Computed values

* Al3Ni2 in Immm: r2SCAN formation energy -0.36 eV per atom; vs lab value: Al3Ni2 (hexagonal, P-3m1): formation enthalpy = -282.4 kJ/mol, or -0.5854 eV/atom (298 K)
* tetragonal Ag2ZnGa in I-4m2, tetragonal: LDA (remark: doubtful: it includes the strain energy of another functional's geometry) formation energy -0.01 eV per atom
* trigonal Ga4NAs2P in P3m1, trigonal: HSE06 formation energy -0.24 eV per atom
* RbKLiP in P63mc: PBEsol formation energy -0.31 eV per atom
* tetragonal HfCrN in P4/nmm, tetragonal: PBEsol formation energy -1.20 eV per atom
* rhombohedral Cs2AuCl in R-3m, rhombohedral: r2SCAN+D3(BJ) (remark: doubtful: it includes the strain energy of another functional's geometry) formation energy -1.27 eV per atom
* In2Ga2S3Se in Cm: LDA (remark: doubtful: it includes the strain energy of another functional's geometry) formation energy -0.61 eV per atom
* Mg4ZnS2Te2Se in Cm: MACE-MPA-0 (machine-learned potential) formation energy -1.05 eV per atom
* Ti5Nb in P-62m: SCAN+rVV10 (remark: doubtful: it includes the strain energy of another functional's geometry) formation energy 0.06 eV per atom
* tetragonal ZrNb2CN2 in I4mm, tetragonal: RPA@r2SCAN formation energy -1.19 eV per atom
* trigonal NaBaLaCl6 in P3, trigonal: r2SCAN formation energy -2.69 eV per atom
* MoSi2-type Au2Al: RPA@r2SCAN formation energy -0.31 eV per atom; vs lab value: Au2Al (γ): formation enthalpy = -104.7 kJ/mol
* SrHgO2 in P63/mmc: r2SCAN formation energy -1.85 eV per atom
* Mn2FeAl in P4/mmm: AM05 formation energy -0.08 eV per atom
* trigonal TaTi2Co9 in P-3m1, trigonal: MACE-MPA-0 (machine-learned potential) formation energy -0.26 eV per atom
* trigonal AuSnAs in P3m1, trigonal: r2SCAN+SOC (remark: doubtful: it includes the strain energy of another functional's geometry) formation energy -0.03 eV per atom
* monoclinic ordered AuAlSe0.5S1.5 in C2, monoclinic: optB88-vdW formation energy -0.74 eV per atom
* monoclinic Sc2Ti4O11 in C2/m, monoclinic: r2SCAN formation energy -3.39 eV per atom
* trigonal Ti3Pt3Ge2Si in P3m1, trigonal: PBEsol formation energy -0.93 eV per atom
* beta-Ta2H: r2SCAN formation energy -0.18 eV per atom; vs lab value: Ta2H (phase not stated): formation enthalpy = -32.6 kJ/mol (single crystal, 298 K)
* hexagonal ScZn2 in P6/mmm, hexagonal: r2SCAN-L formation energy -0.38 eV per atom
* triclinic Ag2ZnSiS2TeSe in P1, triclinic: MACE-MPA-0 (machine-learned potential) formation energy -0.36 eV per atom
* orthorhombic WNbSi in Pmmn, orthorhombic: SCAN formation energy -0.37 eV per atom
* monoclinic Si6CGe5 in C2, monoclinic: optB86b-vdW (remark: doubtful: it includes the strain energy of another functional's geometry) formation energy 0.12 eV per atom